Calculated properties

CuCr$_2$O$_4$ in Pnma / r2SCAN+U / theoretical band gap: 0.78 eV